gas-phase reaction ZnMe2(NH3) → ZnMe2 + NH3 by a collision-limit estimate on r²SCAN-D4//PBE0-D3(BJ) (remark: not checked against measurements) -> log10 of the upper limit to the high-pressure-limit rate constant (s⁻¹) at 200 °C 12.0, log10 of the upper limit to the high-pressure-limit rate constant (s⁻¹) at 300 °C 12.5, log10 of the upper limit to the high-pressure-limit rate constant (s⁻¹) at 400 °C 12.9